## Ca3P4 [Fdd2], at 600 K
DFT-r2SCAN results
50% quantile of the κL-weighted phonon frequency distribution: 64 cm-1
90% quantile of the κL-weighted phonon frequency distribution: 130 cm-1

## titanium triselenide (TiSe₃) [P2₁/m], temp. 300 K
r²SCAN+rVV10 results
50% quantile of the κL-weighted phonon frequency distribution: 54 cm-1
90% quantile of the κL-weighted phonon frequency distribution: 110 cm-1

## Nb2NiSe2S4 [C2/m], at 300 K
r²SCAN+rVV10 results
50% quantile of the κL-weighted phonon frequency distribution: 54 cm-1
90% quantile of the κL-weighted phonon frequency distribution: 135 cm-1

## Sc₃AsTe₃ [P2₁/m], temp. 600 K
r²SCAN+rVV10 results
50% quantile of the κL-weighted phonon frequency distribution: 45 cm-1
90% quantile of the κL-weighted phonon frequency distribution: 105 cm-1